{"compound": "monoclinic Ta₂VTiHfC₅", "space_group": "Pm", "system": "+1.6% equibiaxial strain in (001)", "method": "r²SCAN", "cell parameter a [Å]": 5.513, "b [Å]": 3.181, "unit-cell parameter c [Å]": 12.71, "crystal density [g/cm^3]": 10.53, "average nearest-neighbor distance [Å]": 2.179, "shortest V nearest-neighbour distance [Å]": 2.033}
{"compound": "monoclinic CoPSe", "space_group": "P2₁/c", "system": "under biaxial strain of +2.4% in the (100) plane, other dimensions fixed", "method": "HSE06", "remark": "doubtful: the step to a band edge, which was taken from another method's bands, may not hold here", "theoretical E_g^dir [eV]": 1.538}
{"compound": "monoclinic C₂N₄O₄Te₃", "space_group": "C2/c", "system": "uniaxially strained by +2.4% along [010]", "method": "HSE06+D3", "theoretical E_g^dir [eV]": 1.465, "strain energy [meV atom⁻¹]": 0.645, "uniaxial stress σ (positive in tension) [GPa]": 0.682}
{"compound": "tetragonal Co₂NiIn₃ intermetallic", "space_group": "I4/mmm", "system": "I4/mmm chemical order, 56% hetero-pairs", "method": "r²SCAN", "density of states within about 0.4 eV of the Fermi energy [states/eV per atom]": 0.440, "spin polarization near E_F [%]": -24.61, "largest single-site spin moment (m_max) [μB]": 1.218}
{"compound": "monoclinic MnCu₂SiSSe₃", "space_group": "Cm", "method": "TASK", "harmonic average of the effective mass of holes over crystal directions [m0]": 0.507, "largest single-site spin moment (m_max) [μB]": 4.498}
{"compound": "monoclinic TiVNb₁₆ intermetallic", "space_group": "C2/m", "method": "mBEEF", "density of states within about 0.4 eV of the Fermi energy [states/eV per atom]": 1.444}
{"compound": "Nb6FeBi2", "space_group": "P-62m", "method": "PBEsol", "V/N [Å³/atom]": 18.5}
{"compound": "ReNb2S3Se3", "space_group": "P3m1", "method": "rev-vdW-DF2", "theoretical energy band gap [eV]": 0.00}